Calculated properties

With HSE06-D3(BJ)//r2SCAN+rVV10, we obtain for the reaction Ca(OCH3)* + F* + Si(CH3)3(OCH3)(g) → Ca(OCH3)2* + SiF(CH3)3(g) at a top Ca atom (originally bonded to 7 F) on CaF2(111) (1.52 nm² cell) (remark: not checked against measurements) a reaction energy of the ligand's uptake of 0.19 eV.

With RPBE//rev-vdW-DF2, we obtain for Ni(CH2CHCH2)2 adsorbed on the Al/Ni-terminated (110) surface of NiAl precovered with Al at 12.8 nm⁻² (cell cross-section 0.94 nm^2) (remark: the same calculation in rev-vdW-DF2 missed its lab check on clean surfaces; the surface itself rearranges; it binds differently on the clean surface) a change in E_ads with respect to the pristine surface (positive = less strongly bound) of -1.40 eV.

With DFT-r2SCAN, we obtain for interstitial O in a non-crystalline In-Ga-Zn mixed oxide (In:Ga:Zn = 2:1:1 by moles of metal) (at a site where it rests at charge 0 as a peroxide ion, with O bonded to In at 2.18 Å, Ga at 2.19 Å, In at 2.24 Å, and O bonded to In at 2.11 Å) (remark: a learned potential made the glass; not checked against measurements, and a related check on crystals missed; a single hole may be bound too weakly; one site in one model; a lower form of another sort isn't counted) a defect correlation energy U_eff of -0.92 eV.

Calculations on one impact of a neutral 25 eV Cl atom on F/Si(100) at a coverage of 13.5 atoms/nm² (starting from the clean p(2×2) buckled-dimer surface) (0° incidence (along the normal), aimed 0.1 Å from the top Si atom, passing an F 0.8 Å above the top at 1.30 Å and another F 0.6 Å above the top at 1.50 Å, slab temperature 0 K) with r2SCAN+rVV10 on r2SCAN geometries (remark: not checked against measurements; one trajectory, not a mean) yield a net reaction energy of the Cl impact, relaxed slab with Cl and all ejecta at rest, against the untouched slab and free projectile of 0.02 eV.

Calculations on the reaction Ga(OH)* + 2 F* → Ga vacancy + GaF2(OH)(g) at a top Ga atom (originally bonded to 5 F) on GaF3(01-12), fivefold site (2.01 nm^2 surface supercell) with RPBE//r2SCAN+rVV10 (remark: not checked against measurements) yield a ΔE_des of the etch product of 2.63 eV.

With r2SCAN-D4/SMD//B3LYP-D4, we obtain for the aqueous Cd–Se oxidation reaction between H2O2 and the Cd(OH)(H2O)2–SeH molecular cluster model of CdSe (stepwise oxidative pathway, 1 M etchant, 3 added explicit waters) (remark: this method missed its lab check; the metal has fewer neighbors than in many solids, so may react far more easily than its film; the metal may hold too few waters; ωB97M-V's barriers on metals are below measured ones) a Δ‡G at 25 °C (greatest increase from the reactants or any preceding local minimum) of 59.9 kJ mol⁻¹ and a decadic logarithm of the Eyring–Polanyi rate per bond in s⁻¹ at 25 °C with etchant at 1 mol dm⁻³ of 2.3.

Calculations on a zero-bias MIM junction of FE Hf0.5Zr0.5O2(001) (Pca2_1) with Mo(110) on both sides (8 cation layers thick, ordered cation sublattice, bcc Mo matched to the film's in-plane cell, single-domain model with abrupt interfaces, polarization taken relative to cubic fluorite, W-substituted first electrode plane at the top interface, polarization pointing toward that interface) with TASK on r2SCAN+rVV10 geometries (remark: the same calculation in HSE06 missed its lab check) yield an EC − EF at the interface that the polarisation points away from of 1.89 eV, an electron SBH at the interface on the head side of the polarization vector of 2.36 eV, an EF − EV at the interface that the polarisation points away from of 3.46 eV and a hole SBH at the interface on the head side of the polarization vector of 2.99 eV.

Calculations on the (Mg_Ag–v_Ag) defect complex in Ag (in the lowest-lying minimum on its diffusion path) with DFT-r2SCAN (remark: the same calculation in PBEsol missed its lab check) yield a relaxation volume ΔV_rel of -5.1 Å^3.

With HSE06-D3(BJ)//r2SCAN+rVV10, we obtain for the reaction O-H* + SiMe(NMe2)3 → O-SiMe(NMe2)2* + HNMe2 (first ligand exchange) on OH-functionalized amorphous SiO2 (4.1 groups/nm²) (slab area 1.45 nm² per cell) (remark: not checked against measurements; one patch of a glass that a learned potential made) a binding energy of the reactant to the surface (negative if bound) of -1.35 eV, a reaction energy from separated reactants to separated products of -1.51 eV, a relative energy of the adsorbed product state before desorption (separated reactants = 0) of -1.98 eV and an E_des of the gas-phase product of 0.47 eV.

With r2SCAN + Landauer transport, we obtain for Co at the Σ9 (221)[1-10] symmetric tilt grain boundary in fcc Rh (on Rh sites, solute coverage 2.31 atoms/nm²) (remark: this method missed its lab check on pure metals' clean boundaries; the functionals differ widely on the added resistance; what a magnetic solute adds depends strongly on the functional; may not be converged) a ΔRA relative to the clean boundary of 0.040 fΩ m², an area-normalized resistance of 0.444 fΩ m², a 1 − T̄ (T̄ = mean electron transmission probability) of 50.1 % and a ballistic Landauer conductance per unit area of 1.126 ×10¹⁵ S/m².

With r2SCAN+rVV10, we obtain for H_i (within the layer) in free-standing single-layer GaS (remark: such values missed their lab check) an ε(1+/1-) − Ev of 1.57 eV, an Ec − ε(1+/1-) of 1.23 eV and an ε(+1/-1) vs. vacuum of -4.92 eV.

Calculations on Y on Zr's site next to Y on Zr's site in HfZrO4 (Pc) (polar orthorhombic phase, Hf and Zr in alternate (001) planes, charge -1, spin 1/2, about C1 symmetry, nucleus: Zr with 7 O at 1.98 to 2.27 Å, 3.09 Å from the atom with the most spin) with r2SCAN on HSE06 geometries (remark: this charge is never the stable one; the isotropic part is numerically unsure by about 3 MHz; the isotropic part lacks core polarization; in a test radical the isotropic part was over 25% off the all-electron value) yield an isotropic component of the ⁹¹Zr hyperfine tensor of 2.38 MHz.